{"formula": "VCu2O5", "sg": "P2_1/c", "xc": "r²SCAN+U", "ΔEf [eV/atom]": -1.35}
{"formula": "ScZr2In", "sg": "P4/mmm", "xc": "DFT-r2SCAN", "ΔEf [eV/atom]": -0.29}
{"formula": "ZrW2O8 (zirconium tungstate)", "sg": "C2/c", "xc": "r²SCAN+rVV10", "ΔEf [eV/atom]": -2.70}
{"formula": "AgBiOSe", "sg": "P4/nmm", "xc": "DFT-r2SCAN", "ΔEf [eV/atom]": -0.71}
{"formula": "SnGeO4", "sg": "P3_121", "xc": "DFT-r2SCAN", "ΔEf [eV/atom]": -1.62}
{"formula": "ZnHg4Se5", "sg": "R3m", "xc": "DFT-r2SCAN", "ΔEf [eV/atom]": -0.35}
{"formula": "AgY2S", "sg": "R-3m", "xc": "DFT-r2SCAN", "ΔEf [eV/atom]": -1.21}
{"formula": "Zr5GeSb3", "sg": "P63/mcm", "xc": "DFT-r2SCAN", "ΔEf [eV/atom]": -0.89}
{"formula": "MgCd2S3", "sg": "Cmc21", "xc": "r²SCAN+rVV10", "ΔEf [eV/atom]": -1.07}
{"formula": "K2NiF4-type dicalcium silicate", "xc": "r²SCAN0", "ΔEf [eV/atom]": -3.21, "lab value": "Ca2SiO4 (phase not stated): formation enthalpy = -538 kcal/mol, or -3.333 eV/atom (298 K)"}
{"formula": "Nd3SbO3", "sg": "C2/m", "xc": "r²SCAN+rVV10", "ΔEf [eV/atom]": -3.02}
{"formula": "Ni3Hf3Sb4", "sg": "I-43d", "xc": "DFT-r2SCAN", "ΔEf [eV/atom]": -0.60}
{"formula": "BaZnF4", "sg": "Cmc21", "xc": "DFT-r2SCAN", "ΔEf [eV/atom]": -3.41}
{"formula": "InCu4Ca", "sg": "F-43m", "xc": "DFT-r2SCAN", "ΔEf [eV/atom]": -0.18}
{"formula": "NbSc6O12", "sg": "R-3", "xc": "DFT-r2SCAN", "ΔEf [eV/atom]": -3.53}
{"formula": "Fe7Ge5O18", "sg": "P1", "xc": "r²SCAN+U+rVV10", "ΔEf [eV/atom]": -1.75}
{"formula": "Ca10P6O24Se", "sg": "P-3", "xc": "DFT-r2SCAN", "ΔEf [eV/atom]": -3.12}
{"formula": "211 MAX phase AlZr2C", "xc": "DFT-r2SCAN", "ΔEf [eV/atom]": -0.74}
{"formula": "monticellite (calcium magnesium orthosilicate)", "xc": "DFT-HSE06", "ΔEf [eV/atom]": -3.07, "lab value": "formation enthalpy = -2262.7 kJ/mol (monticellite, 298.15 K)"}
{"formula": "HfTi4N", "sg": "C2/c", "xc": "DFT-PBEsol", "ΔEf [eV/atom]": -0.69}
{"formula": "Co3Ni2O8", "sg": "C2/m", "xc": "DFT-r2SCAN", "ΔEf [eV/atom]": -1.16}
{"formula": "Ca10InNb5O24", "sg": "P1", "xc": "DFT-HSE06", "ΔEf [eV/atom]": -2.96}
{"formula": "MgCoPt6O12", "sg": "Pmmm", "xc": "r²SCAN+U", "ΔEf [eV/atom]": -1.05}
{"formula": "MgZr2", "sg": "R-3m", "xc": "rev-vdW-DF2", "ΔEf [eV/atom]": 0.04}